Task: estimate the r2SCAN result for an O atom (bonded to 2 In and 1 Ga; 2.73 Å from the defect) at interstitial H (charge -1; as H on metal; nearest metals In at 1.8 Å, Zn at 2.0 Å, In at 2.2 Å, In at 2.7 Å and Zn at 2.8 Å) in amorphous form of InGaZnO<sub>4</sub> (remark: such values missed their lab check; a learned potential made the glass; usually not the lowest form at this charge).
Answer: ¹⁷O NMR quadrupolar coupling parameter C_Q 5.32 MHz and electric-field-gradient (EFG) asymmetry η 0.13